gas-phase DEA pathway of NH2OH with NH2⁻ as the ionic fragment and OH as the neutral fragment, parent molecule: hydroxylamine by B2GP-PLYP-D3(BJ)//ωB97X-D3(BJ) (remark: not checked against measurements) -> 0 K thermochemical threshold energy 1.88 eV
the gas-phase dissociative ionization e⁻ + CH2FCHF2 → CHF2CH2 + F⁺ + 2 e⁻, parent molecule: 1,1,2-trifluoroethane by B2GP-PLYP-D3(BJ)//ωB97X-D3(BJ) (remark: this method's mean absolute error is over its lab check's limit) -> 0 K thermochemical threshold energy 22.02 eV
gas-phase DEA reaction SbFCl2 + e⁻ → SbFCl + Cl⁻ by r2SCAN-D4//ωB97X-D3(BJ) (remark: not checked against measurements) -> 0 K thermochemical threshold energy -0.05 eV
EI fragmentation InCl2(OH2) + e⁻ → [H2O]⁺ + InCl2 + 2e⁻ (gas phase) by B2GP-PLYP-D3(BJ)//ωB97X-D3(BJ) (remark: not checked against measurements) -> 0 K thermochemical threshold energy 13.06 eV
gas-phase dissociative ionization e⁻ + PhCHO → Ph + HCO⁺ + 2 e⁻, parent molecule: benzaldehyde by B2GP-PLYP-D3(BJ)//ωB97X-D3(BJ) (remark: this method's mean absolute error is over its lab check's limit) -> 0 K thermochemical threshold energy 12.38 eV
gas-phase dissociative electron attachment e⁻ + ScEtCl2 → ScCl2⁻ + C2H5 by PBE0-D3(BJ)//ωB97X-D3(BJ) (remark: not checked against measurements) -> 0 K thermochemical threshold energy 1.40 eV
reaction SiF3Br(g) + e⁻ → SiF3⁺(g) + Br⁻(g) + e⁻ by ωB97M-V//ωB97X-D3(BJ) (remark: not checked against measurements) -> 0 K thermochemical threshold energy 10.02 eV
reaction AlCl(SH)(g) + e⁻ → Al(SH)⁺(g) + Cl⁻(g) + e⁻ by CCSD(T)//ωB97X-D3(BJ) (remark: not checked against measurements) -> 0 K thermochemical threshold energy 8.34 eV
reaction ZnFBr(g) + e⁻ → ZnBr⁺(g) + F⁻(g) + e⁻ by B2GP-PLYP-D3(BJ)//ωB97X-D3(BJ) (remark: not checked against measurements) -> 0 K thermochemical threshold energy 10.40 eV
Cl⁺ fragment ion production via e⁻ + InCl(NH2)2 → In(NH2)2 + Cl⁺ + 2e⁻ in the gas phase by r2SCAN-D4//ωB97X-D3(BJ) (remark: not checked against measurements) -> 0 K thermochemical threshold energy 16.98 eV
gas-phase dissociative electron attachment e⁻ + Si(nPr)F2 → Si(nPr)F⁻ + F by ωB97M-V//ωB97X-D3(BJ) (remark: not checked against measurements) -> 0 K thermochemical threshold energy 4.66 eV
gas-phase dissociative electron attachment e⁻ + Hf(vinyl)(OMe)3 → Hf(vinyl)(OMe)2 + OCH3⁻ by r2SCAN-D4//ωB97X-D3(BJ) (remark: not checked against measurements) -> 0 K thermochemical threshold energy 3.64 eV
gas-phase dissociative electron attachment e⁻ + WO2(OiPr)2 → WO2(OiPr)⁻ + OiPr by ωB97M-V//ωB97X-D3(BJ) (remark: not checked against measurements) -> 0 K thermochemical threshold energy 2.63 eV
the gas-phase dissociative electron attachment e⁻ + AlBrI2 → AlI2 + Br⁻ by B2GP-PLYP-D3(BJ)//ωB97X-D3(BJ) (remark: not checked against measurements) -> 0 K thermochemical threshold energy 0.83 eV
the gas-phase ion-pair formation e⁻ + SnCl3(SMe) → SnCl3⁻ + SMe⁺ + e⁻ by r2SCAN-D4//ωB97X-D3(BJ) (remark: not checked against measurements) -> 0 K thermochemical threshold energy 7.68 eV
reaction MoF2Cl2(g) + e⁻ → MoFCl2⁺(g) + F⁻(g) + e⁻ by PBE0-D3(BJ)//ωB97X-D3(BJ) (remark: not checked against measurements) -> 0 K thermochemical threshold energy 10.39 eV
gas-phase dissociative ionization e⁻ + GaMe2(NCO) → GaMe(NCO) + CH3⁺ + 2 e⁻ by CCSD(T)//ωB97X-D3(BJ) (remark: not checked against measurements) -> 0 K thermochemical threshold energy 13.07 eV
gas-phase DEA reaction WOS2 + e⁻ → WS2 + O⁻ by CCSD(T)//ωB97X-D3(BJ) (remark: not checked against measurements; some of this molecule's thresholds have a large triples correction; a ground state's spin is unsure) -> 0 K thermochemical threshold energy 5.19 eV
the gas-phase dissociative electron attachment e⁻ + nPrSH → CH3CH2CHSH + H⁻, parent molecule: 1-propanethiol by ωB97M-V//ωB97X-D3(BJ) (remark: not checked against measurements) -> 0 K thermochemical threshold energy 3.21 eV
gas-phase ion-pair formation e⁻ + GaH2(NHMe) → GaH2⁻ + NHMe⁺ (rearranged) + e⁻ by B2GP-PLYP-D3(BJ)//ωB97X-D3(BJ) (remark: not checked against measurements) -> 0 K thermochemical threshold energy 8.62 eV
gas-phase dissociative ionization e⁻ + InMe(acac) → InMe + acac⁺ (rearranged) + 2 e⁻, acac: acetylacetonato by PBE0-D3(BJ)//ωB97X-D3(BJ) (remark: not checked against measurements) -> 0 K thermochemical threshold energy 10.75 eV
gas-phase DEA pathway of MoCl5(OH) with MoCl5⁻ as the ionic fragment and OH as the neutral fragment by PBE0-D3(BJ)//ωB97X-D3(BJ) (remark: not checked against measurements) -> 0 K thermochemical threshold energy -2.24 eV
gas-phase dissociative ionization e⁻ + Te(NMe2) → Te + NMe2⁺ + 2 e⁻ by ωB97M-V//ωB97X-D3(BJ) (remark: not checked against measurements; a ground state's spin is unsure; the ion is taken intact, though it has a lower isomer) -> 0 K thermochemical threshold energy 10.65 eV
the gas-phase dissociative ionization e⁻ + TaCl(OEt) → Ta(OEt) + Cl⁺ + 2 e⁻ by ωB97M-V//ωB97X-D3(BJ) (remark: not checked against measurements; a ground state's spin is unsure; spin-contaminated) -> 0 K thermochemical threshold energy 18.41 eV